Simulation summary

compound	symmetry	system	method	remark	substitution energy [eV]
Nb₂CN	Cmc2₁, no. 36	As substitutional on N (As_{N}), 1 in every 8 substituted	r2SCAN	-	3.88
Hf2Ge	I4/mcm	Ti substituting for Hf, 1 in 16	MS2	doubtful: it includes the strain energy of another functional's geometry	0.27
Pt9CuZn2	P4/mmm	Ga substituting for Zn, 1 in 8	HSE06	-	-0.43
Ca2Ir2GaSi	P4mm	Na substituting for Ca (8-fold site), 1 in 8	SOGGA	doubtful: it includes the strain energy of another functional's geometry	1.12
Mg₂CdZnS₄	I4̄2m, no. 121	Hg substitutional on Cd (Hg_{Cd}), 1 in every 5 substituted	r2SCAN	-	1.19
alpha-germanium(IV) nitride	-	Cr substitutional on Ge (Cr_{Ge}) (site 2 of 2), 1 in every 12 substituted	HSE06	-	0.28
pseudowollastonite-type strontium metasilicate	-	S substitutional on O (S_{O}) (site 4 of 5), 1 in every 18 substituted	r2SCAN	-	3.25
B1 scandium monoselenide	-	I substitutional on Se (I_{Se}), 1 in every 16 substituted	HSE06	doubtful: it includes the strain energy of another functional's geometry	2.75